Simulation summary

When orthorhombic W-Pd-Pt compound WPd$_{2}$Pt in Fmmm, No. 69 is calculated with DFT-HSE06 (remark: doubtful: it includes the strain energy of another functional's geometry), the ΔE$_{mix}$ vs. I4/mmm WPd$_{3}$ and I4/mmm WPt$_{3}$ is -22.46 meV atom⁻¹.